DFT results

RuSi₃Sr in No. 107; PET-OMat-S (machine-learned potential); G_Hill: 46.43 GPa; modulus of elasticity (Hill average): 120.1 GPa; elastic stiffness c11: 141.8 GPa; elastic stiffness c12: 57.69 GPa; elastic stiffness c13: 78.05 GPa; elastic stiffness c33: 169.7 GPa
TaNi2As2 in P-3m1; PET-OMat-S (machine-learned potential); G_Hill: 27.63 GPa; modulus of elasticity (Hill average): 78.18 GPa; elastic stiffness c11: 251.9 GPa; elastic stiffness c12: 146.7 GPa; elastic stiffness c13: 94.41 GPa; elastic stiffness c33: 217.1 GPa
Bi₂F₈Mg in No. 12; SevenNet-l3i5 (machine-learned potential); G_Hill: 29.04 GPa; modulus of elasticity (Hill average): 75.22 GPa; Poisson's ratio (Voigt–Reuss–Hill average): 0.295; aggregate compressional wave velocity VP: 4.037 km/s; polycrystalline transverse sound velocity: 2.177 km/s; elastic Debye temperature θD: 295.8 K
As₄B₄InN in No. 160; DFT (PBEsol); G_Hill: 97.57 GPa; modulus of elasticity (Hill average): 235.0 GPa; elastic stiffness c11: 285.5 GPa; elastic stiffness c12: 60.06 GPa; elastic stiffness c13: 46.44 GPa
Ga₂In₃P₄Sb in No. 160; PET-OMAD-S (machine-learned potential); G_Hill: 26.24 GPa; modulus of elasticity (Hill average): 68.91 GPa; elastic stiffness c11: 96.33 GPa; elastic stiffness c12: 43.85 GPa; elastic stiffness c13: 37.64 GPa; elastic stiffness c33: 123.6 GPa
CdHg₄Se₂Te₃ in No. 44; DFT (PBEsol); G_Hill: 14.10 GPa; modulus of elasticity (Hill average): 38.34 GPa; Poisson's ratio (Voigt–Reuss–Hill average): 0.359; aggregate compressional wave velocity VP: 2.923 km/s; polycrystalline transverse sound velocity: 1.370 km/s; elastic Debye temperature θD: 144.4 K
H₅KRb₄ in No. 166; PET-OMat-S (machine-learned potential); G_Hill: 8.83 GPa; modulus of elasticity (Hill average): 20.97 GPa; elastic stiffness c11: 22.72 GPa; elastic stiffness c12: 5.27 GPa; elastic stiffness c13: 5.55 GPa; elastic stiffness c33: 22.19 GPa
CrSb₈W₃ in No. 89; MACE-MPA-0 (machine-learned potential) (remark: not the ground state); G_Hill: 50.57 GPa; modulus of elasticity (Hill average): 133.1 GPa; maximum zone-centre phonon frequency ω_max of the modelled cell: 163.8 cm^-1; mixing energy relative to CrSb₂ and WSb₂ in the I4/mcm structure: -10.44 meV/atom; Poisson's ratio (Voigt–Reuss–Hill average): 0.316; aggregate compressional wave velocity VP: 4.263 km/s
Be₈O₇Se in No. 156; PET-OMAD-S (machine-learned potential); G_Hill: 115.8 GPa; modulus of elasticity (Hill average): 285.6 GPa; maximum zone-centre phonon frequency ω_max of the modelled cell: 907.0 cm^-1; mixing energy relative to BeO and BeSe in the P63mc structure: 233.7 meV/atom; Poisson's ratio (Voigt–Reuss–Hill average): 0.233; aggregate compressional wave velocity VP: 9.873 km/s
BaCdHP in No. 186; DFT (PBEsol); G_Hill: 33.74 GPa; modulus of elasticity (Hill average): 82.63 GPa; elastic stiffness c11: 99.32 GPa; elastic stiffness c12: 32.76 GPa; elastic stiffness c13: 28.13 GPa
Cd₂MgTe₆Zn₃ in No. 25; PET-OMAD-S+D3(BJ) (machine-learned potential); G_Hill: 17.00 GPa; modulus of elasticity (Hill average): 45.62 GPa; Poisson's ratio (Voigt–Reuss–Hill average): 0.342; aggregate compressional wave velocity VP: 3.544 km/s; polycrystalline transverse sound velocity: 1.736 km/s; elastic Debye temperature θD: 187.4 K
AlAuS₂ in No. 166; PET-MAD-S 1.6 (machine-learned potential); G_Hill: 30.66 GPa; modulus of elasticity (Hill average): 81.91 GPa; elastic stiffness c11: 117.4 GPa; elastic stiffness c12: 35.27 GPa; elastic stiffness c13: 48.45 GPa; elastic stiffness c33: 333.3 GPa
MgNbPt₂ in No. 123; PET-OMAD-S (machine-learned potential); G_Hill: 81.23 GPa; modulus of elasticity (Hill average): 208.9 GPa; elastic stiffness c11: 262.8 GPa; elastic stiffness c12: 93.79 GPa; elastic stiffness c13: 128.3 GPa; elastic stiffness c33: 235.3 GPa
InAlO3 in Pm-3m; SevenNet-l3i5 (machine-learned potential); G_Hill: 85.78 GPa; modulus of elasticity (Hill average): 224.0 GPa; elastic stiffness c11: 294.6 GPa; elastic stiffness c12: 140.9 GPa; elastic stiffness c44: 92.30 GPa; Poisson's ratio (Voigt–Reuss–Hill average): 0.306
Ca₃F₃N in No. 11; PET-MAD-S 1.6 (machine-learned potential); G_Hill: 41.76 GPa; modulus of elasticity (Hill average): 104.0 GPa; Poisson's ratio (Voigt–Reuss–Hill average): 0.246; aggregate compressional wave velocity VP: 6.445 km/s; polycrystalline transverse sound velocity: 3.742 km/s; elastic Debye temperature θD: 498.9 K
SSeSr₄Te₂ in No. 65; PET-OMat-S (machine-learned potential); G_Hill: 23.70 GPa; modulus of elasticity (Hill average): 58.44 GPa; maximum zone-centre phonon frequency ω_max of the modelled cell: 168.6 cm^-1; mixing energy relative to Sr₄SeTe₃ and Sr₄SeS₃ in the Cmmm structure: 54.24 meV/atom; Poisson's ratio (Voigt–Reuss–Hill average): 0.233; aggregate compressional wave velocity VP: 3.946 km/s
AgGa₄V₂ in No. 139; PET-OMAD-S (machine-learned potential) (remark: doubtful: the cell is unstable against strain in DFT); G_Hill: 33.08 GPa; modulus of elasticity (Hill average): 90.84 GPa; elastic stiffness c11: 140.0 GPa; elastic stiffness c12: 130.7 GPa; elastic stiffness c13: 81.94 GPa; elastic stiffness c33: 203.1 GPa
Al3ScO6 in R-3; DFT (PBEsol); G_Hill: 83.24 GPa; modulus of elasticity (Hill average): 220.2 GPa; elastic stiffness c11: 315.1 GPa; elastic stiffness c12: 153.8 GPa; elastic stiffness c13: 158.5 GPa
Pt₅SSc in No. 123; SevenNet-l3i5 (machine-learned potential); G_Hill: 52.70 GPa; modulus of elasticity (Hill average): 145.4 GPa; elastic stiffness c11: 265.4 GPa; elastic stiffness c12: 186.8 GPa; elastic stiffness c13: 151.8 GPa; elastic stiffness c33: 306.8 GPa
MgCuAs in P63/mmc; PET-OMAD-S (machine-learned potential); G_Hill: 39.23 GPa; modulus of elasticity (Hill average): 100.5 GPa; elastic stiffness c11: 178.7 GPa; elastic stiffness c12: 101.9 GPa; elastic stiffness c13: 13.81 GPa; elastic stiffness c33: 119.8 GPa
Ag2CaSnCl6 in R3; DFT (PBEsol); G_Hill: 6.23 GPa; modulus of elasticity (Hill average): 17.72 GPa; elastic stiffness c11: 47.07 GPa; elastic stiffness c12: 34.87 GPa; elastic stiffness c13: 35.02 GPa
BaBiGa in No. 156; PET-OMAD-S (machine-learned potential); G_Hill: 14.14 GPa; modulus of elasticity (Hill average): 36.70 GPa; elastic stiffness c11: 52.15 GPa; elastic stiffness c12: 20.33 GPa; elastic stiffness c13: 24.73 GPa; elastic stiffness c33: 33.56 GPa
Ag2TeBr6 in R-3; DFT-LDA; G_Hill: 9.51 GPa; modulus of elasticity (Hill average): 25.22 GPa; elastic stiffness c11: 42.89 GPa; elastic stiffness c12: 20.37 GPa; elastic stiffness c13: 17.10 GPa
CoNi₃Pt₂ in No. 156; EAM (force field); G_Hill: 59.49 GPa; modulus of elasticity (Hill average): 160.8 GPa; elastic stiffness c11: 267.9 GPa; elastic stiffness c12: 142.4 GPa; elastic stiffness c13: 128.4 GPa; elastic stiffness c33: 294.6 GPa